Calculated properties

orthorhombic Rb2Mg5As4 (Cmcm, no. 63), C_As center, 8g site at (0.16, 0.75, 0.25) by HSE (remark: further charges may be stable) → transition level above valence band (+1/0) 0.13 eV, transition level below conduction band (+1/0) 1.97 eV, transition level above valence band (0/-1) 0.53 eV, transition level below conduction band (0/-1) 1.57 eV